Computed values

HSE03 gives KRbCl2F2 [#63] a volume per atom of 24 Å³/atom.
DFT (LDA) predicts that ordered Sn0.5Ge0.5Pb2 [#156] has a density of states within about 0.4 eV of the Fermi energy of 0.252 states/eV per atom.
DFT-r2SCAN gives Y3AgZn2 intermetallic [#123] a ΔH_f of -0.4 eV/atom.
DFT-HSE06 gives Ge3Se2Te [#15] a computed E_g^dir of 0.448 eV.
PET-OMAD-S (machine-learned potential) gives TaNbAsSb [#25] (remark: without LO-TO splitting) a maximum zone-center phonon frequency (no LO-TO splitting) of 264 1/cm.
DFT-HSE06 gives HfAuGa intermetallic [#216] a ΔH_f of -0.6 eV/atom.
MACE-MPA-0 (machine-learned potential) gives Zn2Cd3S3Se2 [#160] a Voigt–Reuss–Hill shear modulus of 16.85 GPa, a VRH Young's modulus of 45.32 GPa, a C11 of 73.36 GPa, a C12 of 33.89 GPa, a C13 of 32.59 GPa and a C33 of 96.57 GPa.
DFT (LDA) gives 3R-TaS2 [#160] (-3% uniaxial strain along [0001]) a density of states within about 0.2 eV of the Fermi energy of 0.759 states/eV per atom, an average electron speed at the Fermi level of 2.916 10⁵ m/s, a strain energy of 3.409 meV atom⁻¹ and a uniaxial stress σ (positive in tension) of -2.086 GPa.
SevenNet-0 (machine-learned potential) gives Hg2SnPbAs4 (mercury tin lead arsenide) [#121] (remark: without LO-TO splitting) a maximum zone-center phonon frequency (no LO-TO splitting) of 191 1/cm.
PET-OMAD-S (machine-learned potential) gives CdGa4P4Se [#160] (remark: without LO-TO splitting) a maximum zone-center phonon frequency (no LO-TO splitting) of 362 1/cm.
evGW@r2SCAN gives Cd3S2Te [#44] a computed E_gap of 1.8 eV.
DFT-r2SCAN predicts that ordered Sc0.4Ga0.6N [#44] has a ΔH_f of -1.1 eV/atom.